{"compound": "monoclinic zirconia", "space_group": "No. 14", "system": "pair made of a C-on-O substitution and an Y-on-Zr substitution, charge +2, spin 1/2, on the O site with 3 Zr at a mean 2.09 Å, about C1 symmetry, nucleus: Zr with 6 O at 2.07 to 2.24 Å and 1 C at 2.31 Å, 2.31 Å from the atom with the most spin", "method": "DD-PBE0 on HSE06 geometries", "remark": "the isotropic part is numerically unsure by about 3 MHz; the isotropic part lacks core polarization", "a_iso(⁹¹Zr) [MHz]": -11.2}